compound, space group, case, theory, remark, result
K2Na2ZrS3Se, "Cm, No. 8", -, PBEsol, "doubtful: the cells may differ in a second way, such as a distortion that only some of them made, so their differences needn't come from the stated change", average high-frequency dielectric constant 3.051
Cu3Au-type PtNi3, -, +1% biaxial strain in the (110) plane, WC, -, calculated energy band gap 0.00 eV
RbAuS2, "Pmmm, No. 47", on the lattice of KAuS2, HSE06, -, calculated energy band gap 1.31 eV
Zn2Y, "Fd-3m, No. 227", -, HISS+SOC, -, calculated energy band gap 0.00 eV
Mg4TaVAs6, Cm, -, OFR2, -, directionally averaged hole effective mass (harmonic mean) 0.584 mₑ
RbSrSbCl6, "P312, No. 149", -, PET-OMAD-S+D3(BJ) (machine-learned potential), doubtful: it relaxed to a cell whose proportions differ from the given one's by over 8%, isotropic shear modulus μ (Hill approximation) 3.54 GPa; Hill-averaged Young's modulus 9.87 GPa; elastic stiffness constant C11 28.75 GPa; elastic stiffness constant C12 21.05 GPa; elastic stiffness constant C13 11.99 GPa; elastic stiffness constant C33 13.49 GPa
PtNO2F6, "Cmmm, No. 65", at 2 GPa, r2SCAN+D3(BJ), without LO-TO splitting, top zone-centre optical mode 2451 cm-1
Ti2Ir, "I4/mmm, No. 139", -, rev-vdW-DF2, -, elastic stiffness constant C13 139.2 GPa; elastic stiffness constant C33 262.8 GPa; elastic stiffness constant C44 124.8 GPa; isotropic Poisson ratio (VRH) 0.275; longitudinal sound velocity vl (polycrystalline) 5.550 km/s; aggregate shear-wave velocity VS 3.094 km/s
Li2Na2SeTe, "P4mm, No. 99", -, r²SCAN, -, me* 0.27 mₑ
La2InSn3Al4, "Amm2, No. 38", -, r²SCAN, doubtful: it relaxed to a cell whose proportions differ from the given one's by over 8%, "near-Fermi-level density of states (DOS, window half-width ≈ 0.2 eV) 0.423 states/eV per atom"
ZrV3, "Fm-3m, No. 225", -, PBEsol, -, "near-Fermi-level density of states (DOS, window half-width ≈ 0.2 eV) 1.759 states/eV per atom; ⟨vF⟩ 3.395 10⁵ m/s; isotropic shear modulus μ (Hill approximation) 24.93 GPa; Hill-averaged Young's modulus 70.99 GPa; elastic stiffness constant C11 217.8 GPa; elastic stiffness constant C12 123.9 GPa"
ZrPt2S5Se, Cm, -, SCAN+rVV10, -, formation energy -0.90 eV atom⁻¹
Pb3SnSeTe3, "P4/mmm, No. 123", +3% biaxial strain in the (001) plane, r²SCAN, -, calculated direct band gap 0.227 eV
MgHf2Au3, "P4/mmm, No. 123", at 7.5 GPa, PBEsol, without LO-TO splitting, top zone-centre optical mode 273 cm-1
MgHg2S3, "Immm, No. 71", -, PBEsol, -, Debye temperature derived from elastic moduli 218.0 K
NbCoPtSi2, "I-4m2, No. 119", -, PET-OMat-S (machine-learned potential), -, formation energy -0.51 eV atom⁻¹
V5Pd, "Cmmm, No. 65", -1.5% uniaxial strain along [001], HSE06, -, "near-Fermi-level density of states (DOS, window half-width ≈ 0.2 eV) 0.589 states/eV per atom"
Zr3ScCd4, "I4mm, No. 107", -, r²SCAN, -, formation energy -0.17 eV atom⁻¹
Al5C3N, "P6_3mc, No. 186", -1.5% biaxial strain in the (10-10) plane, r2SCAN+D3(BJ)-ATM, -, average high-frequency dielectric constant 6.427; static refractive index n(0) averaged over directions 2.535
Sr2IrGe, "R3m, No. 160", -, LAK, -, "near-Fermi-level density of states (DOS, window half-width ≈ 0.2 eV) 0.778 states/eV per atom; ⟨vF⟩ 4.186 10⁵ m/s"
Ta5V, "P4/mmm, No. 123", -3% uniaxial strain along [110], PET-OMat-S (machine-learned potential), -, E_strain 4.868 meV/atom; uniaxial tensile stress (negative in compression) -3.038 GPa
Mg4GeSe5, "I4/m, No. 87", -, HISS, -, V/N 20.8 Å³ per atom
Hf2Sn, "I4/mmm, No. 139", on the lattice of Ti2Sn, HSE06, without LO-TO splitting, top zone-centre optical mode 206 cm-1
Ir2PdGa3, P4/mmm, -, MS0, -, "near-Fermi-level density of states (DOS, window half-width ≈ 0.4 eV) 0.243 states/eV per atom"